| compound | symmetry | case | functional | result |
|---|---|---|---|---|
| Ge₃S₂SeSnTe | Cm | under 1.5 GPa pressure | GGA-PBEsol | longest distance from Se to its first shell of neighbours 2.955 Å; change in volume -2.915 % |
| Al₄SSb₄Zn | R3m | - | rSCAN | hole mass (harmonic mean over directions) 0.229 m_e |
| CsKOsO4 | I-4 | - | BLYP | calculated smallest direct gap 1.331 eV |
| Br₅C₂Cl₆SeTa | Cmc2₁ | - | DFT-LDA | calculated smallest direct gap 1.692 eV |
| CF₃I | Cmce | under 1.5 GPa pressure | DFT-LDA | calculated band gap 3.10 eV |
| CdPb3S3Se | R3m | - | SevenNet-l3i5 (machine-learned potential) | formation energy -0.53 eV per atom |
| CrGeMn₂S₆ | R3 | uniaxial [0001] strain of +1.5% | GGA-PBEsol | magnetic moment 0.60 μB per atom |
| C₁₀H₈Br₂Fe | P2₁ | - | HSE12s | calculated band gap 5.43 eV |